Computed values

LDA gives Ca$_3$NF$_3$ (space group P2$_1$/m) a calculated minimum direct band gap of 2.164 eV. r2SCAN gives IrCu (space group I4$_1$/amd) (using the IrRh cell parameters) a ρλ perpendicular to the c-axis of 9.329 10⁻¹⁶ Ω m² and a ρλ product along [001] of 10.86 10⁻¹⁶ Ω m². HSE06 predicts that ordered ZnS$_{0.5}$Te$_{0.5}$ (space group P3m1) (remark: without LO-TO splitting) has a maximum zone-center phonon frequency (no LO-TO splitting) of 328 1/cm. HSE06 gives AgHg2AlTe4 (space group I-42m) a mean atomic volume of 33.0 Å3/atom. mBEEF gives MgRhSb (space group F$\bar{4}$3m) a N(E) within ~0.2 eV of E$_F$ of 0.542 states/eV per atom and an average v$_F$ of 7.671 10⁵ m/s. sX-LDA gives BeMg4S3Te2 (space group R3m) a calculated band gap of 1.50 eV. PBEsol+D3(BJ) gives BeZn5S4Te2 (space group Cm) (remark: doubtful: it includes the strain energy of another functional's geometry) a formation energy from the elements of -0.63 eV/atom. vdW-DF-cx gives Sr2RhGa (space group R3m) a formation energy from the elements of -0.48 eV/atom.